1. ordered Rb0.5Li0.5HBrCl (No. 1): TPSSh (remark: doubtful: it includes the strain energy of another functional's geometry) relative energy vs. the C2 ordering with 67% heteroatomic pairs 2.303 meV atom⁻¹